Simulation summary

## Ti4CN3 in Pm-3m, No. 221
DFT (PBEsol) results
Allen–Dynes logarithmic average frequency: 38.6 meV
defect-free London length λ_L: 37 nm
clean-limit coherence length: 165 nm
superconducting gap anisotropy on the Fermi surface: 54 %
λ⟨ω²⟩: 1160 meV²

## ZrNb3 intermetallic in Fm-3m, No. 225
DFT (PBEsol) results
Allen–Dynes logarithmic average frequency: 10.5 meV
defect-free London length λ_L: 46 nm
clean-limit coherence length: 6 nm
superconducting gap anisotropy on the Fermi surface: 12 %
λ⟨ω²⟩: 420 meV²

## La2Mg3Al intermetallic in P63/mmc, No. 194
DFT (PBEsol) results
Allen–Dynes logarithmic average frequency: 7.7 meV
defect-free London length λ_L: 91 nm
clean-limit coherence length: 35 nm
superconducting gap anisotropy on the Fermi surface: 29 %
λ⟨ω²⟩: 126 meV²

## lanthanum palladium silicide (LaPdSi3) in I4mm, No. 107
DFT (PBEsol) results
Allen–Dynes logarithmic average frequency: 19.5 meV
defect-free London length λ_L: 51 nm
clean-limit coherence length: 2040 nm
λ⟨ω²⟩: 256 meV²

## thorium iridium phosphide (ThIrP) in P3m1, No. 156
DFT (PBEsol) results
Allen–Dynes logarithmic average frequency: 11.0 meV
defect-free London length λ_L: 74 nm
clean-limit coherence length: 492 nm
λ⟨ω²⟩: 144 meV²
superconducting thermodynamic critical field B_c at T = 0 K: 7 mT

## LaIr3Ga2 intermetallic in P6/mmm, No. 191
DFT (PBEsol) results
Allen–Dynes logarithmic average frequency: 7.2 meV
defect-free London length λ_L: 57 nm
clean-limit coherence length: 25 nm
superconducting gap anisotropy on the Fermi surface: 96 %
λ⟨ω²⟩: 136 meV²

## SrPtTl2 intermetallic in Cmcm, No. 63
DFT (PBEsol) results
Allen–Dynes logarithmic average frequency: 6.8 meV
defect-free London length λ_L: 54 nm
clean-limit coherence length: 1028 nm
λ⟨ω²⟩: 36 meV²

## calcium iridium phosphide (CaIrP) in P213, No. 198
DFT (PBEsol) results
Allen–Dynes logarithmic average frequency: 15.6 meV
λ⟨ω²⟩: 159 meV²

## LiZnSi in F-43m
DFT (PBEsol) results
Allen–Dynes logarithmic average frequency: 18.7 meV
defect-free London length λ_L: 35 nm
clean-limit coherence length: 809 nm
superconducting gap anisotropy on the Fermi surface: 18 %
λ⟨ω²⟩: 324 meV²

## palladium silver hydride (Pd2AgH2) in I4/mmm, No. 139
DFT (PBEsol) results
Allen–Dynes logarithmic average frequency: 41.6 meV
defect-free London length λ_L: 42 nm
clean-limit coherence length: 191 nm
superconducting gap anisotropy on the Fermi surface: 105 %
λ⟨ω²⟩: 1428 meV²

## ScIrC in P213
DFT (PBEsol) results
Allen–Dynes logarithmic average frequency: 20.5 meV
defect-free London length λ_L: 97 nm
clean-limit coherence length: 106 nm
superconducting gap anisotropy on the Fermi surface: 22 %
λ⟨ω²⟩: 669 meV²

## Ba2Au in R-3m
DFT (PBEsol) results
Allen–Dynes logarithmic average frequency: 5.3 meV
λ⟨ω²⟩: 15 meV²

## Sc2TaMoC4 in R-3m
DFT (PBEsol) results
Allen–Dynes logarithmic average frequency: 23.4 meV
defect-free London length λ_L: 84 nm
clean-limit coherence length: 22 nm
superconducting gap anisotropy on the Fermi surface: 53 %
λ⟨ω²⟩: 1337 meV²

## Zr2NbCN2 in I4/mmm, No. 139
DFT (PBEsol) results
Allen–Dynes logarithmic average frequency: 28.6 meV
defect-free London length λ_L: 37 nm
clean-limit coherence length: 132 nm
superconducting gap anisotropy on the Fermi surface: 51 %
λ⟨ω²⟩: 1025 meV²

## rhodium hydride (Rh3H8) in Pm-3m, No. 221
DFT (PBEsol) results
Allen–Dynes logarithmic average frequency: 38.0 meV
defect-free London length λ_L: 68 nm
clean-limit coherence length: 30 nm
superconducting gap anisotropy on the Fermi surface: 47 %
λ⟨ω²⟩: 4591 meV²

## strontium lanthanum telluride (SrLa3Te2) in I4mm, No. 107
DFT (PBEsol) results
Allen–Dynes logarithmic average frequency: 8.7 meV
defect-free London length λ_L: 115 nm
clean-limit coherence length: 182 nm
superconducting gap anisotropy on the Fermi surface: 70 %
λ⟨ω²⟩: 56 meV²